First-principles data

A metal with a share of the trapped electrons at interstitial H (charge -1; with two electrons trapped on metals) in amorphous InGaZnO$_{4}$ (a-InGaZnO$_{4}$) was studied in HSE06 ΔSCF on r²SCAN geometries (remark: not checked against measurements; a learned potential made the glass; without the cell's charged background, about 0.2 eV higher per unit of positive charge; some sites may ionize in a larger cell; some sites include a lasting rearrangement of the glass; most sites are probably less stable than at charge +1), where its average Ga 2p binding energy shift for 18 sites occupied by Ga, with respect to the Ga average in the defect-free film equals -0.59 eV, its minimum Ga 2p core-level binding-energy shift over 18 Ga sites (relative to the Ga mean in the defect-free film) equals -1.12 eV and its Ga 2p binding energy minus its mean over Ga atoms in the defect-free film, highest of 18 sites where the atom in question is Ga equals -0.17 eV.
the Xe + Bi system (two neutral atoms in free space) (minimum-energy electronic state among those found) was studied in scalar-relativistic r²SCAN, where its energy of the highest occupied orbital at an internuclear distance of 0.9 Å equals -2.74 eV, its energy of the highest occupied orbital at an internuclear distance of 1 Å equals -2.47 eV, its energy of the highest occupied orbital at an internuclear distance of 1.1 Å equals -2.78 eV, its energy of the highest occupied orbital at an internuclear distance of 1.2 Å equals -3.02 eV, its energy of the highest occupied orbital at an internuclear distance of 1.3 Å equals -3.19 eV and its energy of the highest occupied orbital at an internuclear distance of 1.4 Å equals -3.30 eV.
Within HSE06 (relaxed in HSE06), an interstitial O2 molecule in amorphous In-Ga-Zn oxide (In:Ga:Zn = 5:1:6) (at a site beside a void where it rests at charge 0 as a triplet O2 molecule, with O bonded to no metal, and O bonded to no metal, Fermi level at the conduction band minimum, against O2 gas) (remark: a learned potential made the glass; not checked against measurements, and a related check on crystals missed; without dispersion; one site in one model) is found to have a formation energy in charge state 0 of 0.78 eV, a formation energy in charge state -1 of 0.08 eV and a formation energy in charge state -2 of 0.30 eV.
A free-standing 1.8 nm thick (112) film of TaAs (I41md) (16 atomic layers, unlike faces with the top one Ta-terminated, 300 K, current along [1-10], by projection on atomic spheres) was studied in r²SCAN (remark: magnetic here, unlike the bulk, perhaps spuriously; functionals differ widely on its moments; very sensitive to the Fermi level), where its relative contribution of atomic layer 1 from the top (tantalum) to the ballistic conductance equals 30.7 %, its relative contribution of atomic layer 2 from the top (arsenic) to the ballistic conductance equals 2.8 %, its relative contribution of atomic layer 3 from the top (tantalum) to the ballistic conductance equals 13.1 %, its relative contribution of atomic layer 4 from the top (arsenic) to the ballistic conductance equals 2.1 %, its relative contribution of atomic layer 5 from the top (tantalum) to the ballistic conductance equals 8.5 % and its relative contribution of atomic layer 6 from the top (arsenic) to the ballistic conductance equals 1.3 %.
Within r²SCAN, O_i in a-Ga-Zn-O (Ga:Zn = 1:5) (site relaxing to a peroxide at q = 0, first O: d(O–Ga) = 1.94 Å, d(O–Zn) = 2.05, 2.23 Å, second O: d(O–Zn) = 1.97, 2.14 Å, E$_{F}$ = E$_{CBM}$, μ_O = ½E(O$_{2}$)) (remark: a learned potential made the glass; not checked against measurements, and a related check on crystals missed; a single hole may be bound too weakly; one site in one model; a lower form of another sort isn't counted) is found to have a formation energy in charge state -1 of 0.01 eV.
An O atom (bonded to 1 In and 2 Ga at 1.84 to 2.09 Å) in amorphous In-Ga oxide (In:Ga = 1:1) (defect-free, quenched sample 4) was studied in HSE06 on r²SCAN geometries (remark: such values missed their lab check; a learned potential made the glass), where its ¹⁷O C_Q equals 5.93 MHz.
H_i near the SiO$_{2}$/Si$_{0.75}$Ge$_{0.25}$(001) interface, Si$_{0.75}$Ge$_{0.25}$ strained to Si (interface 2, 6.8 Å into the Si$_{0.75}$Ge$_{0.25}$, charge-dependent bonding: 1 Ge + 1 Si (q = +1), 1 Si (q = -1)) was studied in HISS (remark: one site in one model; its depth differs with its charge; the same calculation in HSE06 missed its lab check), where its effective U for charge state 0 equals -0.36 eV.
Within HSE06-D3(BJ)//r²SCAN+rVV10, the reaction O-[C10H23Si]* + Ru(EtCp)2 → O-Ru(EtCp)* + [C10H23Si]EtCp (Ru(EtCp)2 = bis(ethylcyclopentadienyl)ruthenium) at a full inhibitor layer of (dimethylamino)dimethyl(octyl)silane (bound by SiMe2(nOct)(NMe2) + H* → SiC10H23* + C2H7N; 0.7 per nm²) on methylated amorphous SiO2 (a model of SiOCH), with 2.8 Si-CH3 and 1.4 OH per nm² (1.45 nm² cell) (remark: not checked against measurements; one patch of a glass that a learned potential made; the slab may have a lower form) is found to have a reaction energy from the separated reactants to the adsorbed products of 3.14 eV and an overall reaction energy, separated reactants to separated products of 3.93 eV.